Calculated properties

r²SCAN+rVV10 run on BiRb4F (space group Cmcm, no. 63) finished: electrons per atom (filled shells, F 2p) = 5.7, band centre from the valence band top (filled shells, F 2p) = -5.39 eV
r²SCAN+U run on Mn2O(PO4) (space group P-1) finished: electrons per atom (filled shells, Mn 3d) = 5.0, band centre from the valence band top (filled shells, Mn 3d) = -3.37 eV, electrons per atom (filled shells, P 3p) = 1.0, band centre from the valence band top (filled shells, P 3p) = -6.44 eV, electrons per atom (filled shells, O 2p) = 5.1, band centre from the valence band top (filled shells, O 2p) = -4.17 eV
r²SCAN+U run on PaFeBiO6 (space group Cmm2, no. 35) finished: electrons per atom (filled shells, Bi 6s) = 1.4, band centre from the valence band top (filled shells, Bi 6s) = -8.81 eV, electrons per atom (filled shells, Bi 6p) = 1.1, band centre from the valence band top (filled shells, Bi 6p) = -4.60 eV, electrons per atom (filled shells, Fe 3d) = 5.6, band centre from the valence band top (filled shells, Fe 3d) = -6.41 eV
r²SCAN run on GaFeMo (space group P-62m, no. 189) finished: electrons per atom (filled shells, Ga 4p) = 2.4, band centre from the Fermi level (filled shells, Ga 4p) = -3.81 eV
r²SCAN+rVV10 run on (NH3OH)2SiF6·2H2O (space group C2/c, no. 15) finished: electrons per atom (filled shells, O 2p) = 4.8, band centre from the valence band top (filled shells, O 2p) = -2.85 eV, electrons per atom (filled shells, F 2p) = 5.7, band centre from the valence band top (filled shells, F 2p) = -2.69 eV
r²SCAN run on Pd9Sc2Y (space group P4/mmm, no. 123) finished: electrons per atom (filled shells, Y 4d) = 2.0, band centre from the Fermi level (filled shells, Y 4d) = -2.80 eV, electrons per atom (filled shells, Sc 3d) = 1.7, band centre from the Fermi level (filled shells, Sc 3d) = -2.57 eV, electrons per atom (filled shells, Pd 4d) = 9.3, band centre from the Fermi level (filled shells, Pd 4d) = -2.65 eV
r²SCAN run on Bi4CaBaO8 (space group R3m, no. 160) finished: electrons per atom (filled shells, Ba 5p) = 5.8, band centre from the valence band top (filled shells, Ba 5p) = -12.00 eV, electrons per atom (filled shells, Bi 6s) = 1.8, band centre from the valence band top (filled shells, Bi 6s) = -8.92 eV, electrons per atom (filled shells, Bi 6p) = 1.4, band centre from the valence band top (filled shells, Bi 6p) = -4.16 eV
r²SCAN run on Y4CoSn8 (space group Pmm2) finished: electrons per atom (filled shells, Sn 5p) = 2.7, band centre from the Fermi level (filled shells, Sn 5p) = -2.72 eV
r²SCAN run on SnAu2Pd2 (space group Imma, no. 74) finished: electrons per atom (filled shells, Sn 5p) = 2.6, band centre from the Fermi level (filled shells, Sn 5p) = -4.08 eV
r²SCAN+rVV10 run on C11H9Cl2N3O5 (space group P-1, no. 2) finished: electrons per atom (filled shells, C 2p) = 2.7, band centre from the valence band top (filled shells, C 2p) = -5.45 eV, electrons per atom (filled shells, H 1s) = 0.6, band centre from the valence band top (filled shells, H 1s) = -5.91 eV, electrons per atom (filled shells, O 2p) = 4.4, band centre from the valence band top (filled shells, O 2p) = -3.98 eV
r²SCAN run on TaPd5Al2 (space group I4/mmm) finished: electrons per atom (filled shells, Ta 5d) = 3.7, band centre from the Fermi level (filled shells, Ta 5d) = -3.60 eV, electrons per atom (filled shells, Pd 4d) = 9.3, band centre from the Fermi level (filled shells, Pd 4d) = -4.18 eV, electrons per atom (filled shells, Al 3p) = 2.3, band centre from the Fermi level (filled shells, Al 3p) = -4.42 eV
r²SCAN run on K3YP2O8 (space group P-3m1, no. 164) finished: electrons per atom (filled shells, O 2p) = 5.1, band centre from the valence band top (filled shells, O 2p) = -2.46 eV
r²SCAN run on magnesium hydrogen selenite (space group P21/c, no. 14) finished: electrons per atom (filled shells, H 1s) = 0.4, band centre from the valence band top (filled shells, H 1s) = -6.54 eV, electrons per atom (filled shells, Se 4p) = 2.1, band centre from the valence band top (filled shells, Se 4p) = -4.50 eV, electrons per atom (filled shells, O 2p) = 5.0, band centre from the valence band top (filled shells, O 2p) = -2.66 eV
r²SCAN+rVV10 run on Bi3Ba (space group Cmcm, no. 63) finished: electrons per atom (filled shells, Ba 5p) = 6.0, band centre from the Fermi level (filled shells, Ba 5p) = -14.14 eV, electrons per atom (filled shells, Bi 6s) = 1.9, band centre from the Fermi level (filled shells, Bi 6s) = -10.91 eV, electrons per atom (filled shells, Bi 6p) = 3.5, band centre from the Fermi level (filled shells, Bi 6p) = -2.52 eV
r²SCAN run on Ga3Hf (space group Pm-3m, no. 221) finished: electrons per atom (filled shells, Hf 5d) = 3.3, band centre from the Fermi level (filled shells, Hf 5d) = -3.28 eV, electrons per atom (filled shells, Ga 4s) = 1.0, band centre from the Fermi level (filled shells, Ga 4s) = -6.94 eV, electrons per atom (filled shells, Ga 4p) = 2.0, band centre from the Fermi level (filled shells, Ga 4p) = -4.51 eV
r²SCAN run on CsCl-type cesium fluoride finished: electrons per atom (filled shells, Cs 5p) = 5.9, band centre from the valence band top (filled shells, Cs 5p) = -5.60 eV, electrons per atom (filled shells, F 2p) = 5.9, band centre from the valence band top (filled shells, F 2p) = -0.33 eV